First-principles data

slab model of the monoclinic Hf0.5Zr0.5O2 (-111) surface (P21/c, free-standing, 10 cation layers), Hf and Zr in alternate planes, bare by r2SCAN+rVV10 (remark: not checked against measurements) → average bond length of 2-fold coordinated O at the surface with the lower vacuum level 1.97 Å, avg. O Bader charge (bound to 2 cations, lower-E_vac face) -1.20 e, average bond length of 3-fold coordinated O at the surface with the lower vacuum level 2.14 Å, avg. O Bader charge (bound to 3 cations, lower-E_vac face) -1.33 e, average bond length of 4-fold coordinated O at the surface with the lower vacuum level 2.19 Å, avg. O Bader charge (bound to 4 cations, lower-E_vac face) -1.36 e
slab model of the monoclinic ZrO2 (001) surface (P21/c, free-standing, 6 cation layers), at +3% biaxial strain, bare by r2SCAN+rVV10 (remark: not checked against measurements) → average bond length of 2-fold coordinated surface O 2.06 Å, average net atomic charge (Bader) of surface oxygen with 2 cation neighbors -1.28 e, average bond length of 3-fold coordinated surface O 2.11 Å, average net atomic charge (Bader) of surface oxygen with 3 cation neighbors -1.33 e
polar o-HfO2 (011) (bulk Pmn2_1, free-standing slab, 5 cation layers), indexed on a 3.4 × 5.1 × 3.8 Å cell, 1×2 cell, with 1 × (O²⁻ added on the positive face and O²⁻ taken off on the negative face) per 87 Å² cell by r2SCAN+rVV10 (remark: not checked against measurements; it may have no barrier to the lower form; only metastable) → average metal–oxygen bond distance for O bonded to 2 cations at the positively poled surface 1.99 Å, average Bader charge of O_2c on the P+ surface -1.21 e, average metal–oxygen bond distance for O bonded to 3 cations at the positively poled surface 2.15 Å, average Bader charge of O_3c on the P+ surface -1.32 e, average metal–oxygen bond distance for O bonded to 4 cations at the positively poled surface 2.20 Å, average Bader charge of O_4c on the P+ surface -1.35 e
8-cation-layer rutile (P42/mnm) TiO2(100) slab in vacuum, bare by r2SCAN+rVV10 (remark: not checked against measurements) → average bond length of 2-fold coordinated surface O 1.84 Å, average net atomic charge (Bader) of surface oxygen with 2 cation neighbors -1.06 e, average bond length of 3-fold coordinated surface O 1.99 Å, average net atomic charge (Bader) of surface oxygen with 3 cation neighbors -1.20 e